Calculated properties

BiMgCdAlTe2 (No. 160); r2SCAN+rVV10 (remark: with spin-orbit coupling); energy above the convex hull of competing phases 61 meV/atom